1. triclinic WS<sub>8</sub>Cl<sub>6</sub> (P-1, No. 2): r2SCAN+rVV10 shifted to the HSE06 gap refractive index n for 589 nm light polarised at 9° to the c axis 2.31, n(589 nm) for E ⊥ bc 2.42, index of refraction along b at a wavelength of 589 nm 2.58
2. rhombohedral K<sub>2</sub>MnZr<sub>3</sub>S<sub>8</sub> (R3m, No. 160): r2SCAN+rVV10 shifted to the HSE06 gap ordinary refractive index at 589 nm 2.86, refractive index at 589 nm for light polarized along c 2.29